An As_Se center (next to 1 Nb and 2 Ti) in a sheet of Nb2TiSe6 (sublattice concentration 1/18) was studied in DFT-HSE06 (remark: doubtful: it includes the strain energy of another functional's geometry), where its ΔE_sub equals 1.1 eV.
Within DFT-r2SCAN, a Fe_Ni center in Nb4NiInC2 (space group P-6m2) (sublattice concentration 1/4) is found to have a ΔE_sub of 0.6 eV.
Within r2SCAN+D3(BJ), a Bi_Te center (5-fold site) in β-tellurium monoiodide (sublattice concentration 1/12) is found to have a ΔE_sub of -0.2 eV.
Within DFT (LDA), Rh substituting for Cu in SrCu2O2 (space group I41/amd) (1 in 12) (remark: doubtful: it includes the strain energy of another functional's geometry) is found to have a ΔE_sub of 1.8 eV.
Zr substituting for Nb (site 2 of 2) in Ta2Nb2TiC5 (space group R3m) (1 in 8) was studied in MACE-MPA-0 (machine-learned potential), where its ΔE_sub equals -0.7 eV.
Within r2SCAN+SOC, Ga substituting for Ge in IrGe2 (space group Fm-3m) (1 in 16) is found to have a ΔE_sub of -0.2 eV.
A Sc_Y center in YPtCuGa2 (space group P4/nmm) (sublattice concentration 1/6) was studied in DFT-r2SCAN, where its ΔE_sub equals 0.8 eV.
Within DFT-PBEsol, a Hf_Ta center (site 2 of 3) in Ta6NbN7 (space group Pm) (sublattice concentration 1/12) is found to have a ΔE_sub of -0.2 eV.
Within BEEF-vdW, an As_P center in Ta4CoP (space group P4/mcc) (sublattice concentration 1/4) is found to have a ΔE_sub of 1.2 eV.
Within MACE-MPA-0 (machine-learned potential), an Al_Ga center in Ti2Ga (space group I4/mmm) (sublattice concentration 1/9) is found to have a ΔE_sub of 0.2 eV.
Within DFT-r2SCAN, an Au_Pt center in LiLaPtSn (space group F-43m) (sublattice concentration 1/8) is found to have a ΔE_sub of 1.1 eV.
A Cd_Cu center in stannite CZTS (sublattice concentration 1/10) was studied in r2SCAN+rVV10, where its ΔE_sub equals 0.4 eV.
A Ge_Sn center in BeAg2SnS4 (space group I-4) (sublattice concentration 1/4) was studied in DFT-HSE06 (remark: doubtful: it includes the strain energy of another functional's geometry), where its ΔE_sub equals 0.1 eV.
Within DFT-HSE06, a Cu_Rh center (next to 2 Al and 10 Rh) in Rh7Al (space group Fm-3m) (sublattice concentration 1/28) (remark: doubtful) is found to have a ΔE_sub of 0.5 eV.
A Ba_Cs center in Cs2ZrBr5I (space group I4mm) (sublattice concentration 1/8) was studied in DFT-r2SCAN, where its ΔE_sub equals -0.5 eV.
Within MS0, Ca substituting for Mg in Mg2AuAg (space group Fm-3m) (1 in 16) (remark: doubtful: it includes the strain energy of another functional's geometry) is found to have a ΔE_sub of 0.5 eV.
Within DFT-r2SCAN, an Ir_In center in CuAu-type copper indium sulfide (sublattice concentration 1/8) is found to have a ΔE_sub of 2.8 eV.
Within r2SCAN+rVV10, a Fe_Co center in cobalt(II) telluride (CoTe) (space group P4/nmm) (sublattice concentration 1/16) (remark: doubtful) is found to have a ΔE_sub of -0.9 eV.
Within DFT-PBEsol, a Nb_Ta center in HfTaN (space group P4/nmm) (sublattice concentration 1/8) is found to have a ΔE_sub of 0.0 eV.
A Ge_Si center (next to 2 Ni) in HfPt2NiSi4 (space group Pm) (sublattice concentration 1/16) was studied in DFT-HSE06, where its ΔE_sub equals 0.4 eV.
Within DFT-PBEsol, an As_O center in CsK4CuO2Se (space group P4/mmm) (sublattice concentration 1/8) is found to have a ΔE_sub of 4.1 eV.
An Al_In center (next to 2 As and 2 P) in In2Ga4PAs5 (space group Cm) (sublattice concentration 1/6) was studied in SevenNet-l3i5 (machine-learned potential), where its ΔE_sub equals -0.7 eV.
Within DFT-HSE06, a Bi_Ge center in SrCuPtGe2 (space group I-4m2) (sublattice concentration 1/10) is found to have a ΔE_sub of -0.1 eV.
Within DFT-r2SCAN, a Zn_Ga center in PdNiGa (space group P4/nmm) (sublattice concentration 1/8) is found to have a ΔE_sub of 0.8 eV.